DFT results

With r2SCAN, we obtain for a neutral Te-on-Li antisite in LiNbTe2 [P63/mmc] (32-atom cell, from the pure elements) (remark: doubtful: it includes the strain energy of another functional's geometry) a formation energy E_f of 5.28 eV. With PBEsol, we obtain for a neutral missing C atom (v_C) (5-fold site) in Hf6C5 [#166] (33-site supercell, μ_C at the C-rich limit) a formation energy E_f of 0.80 eV.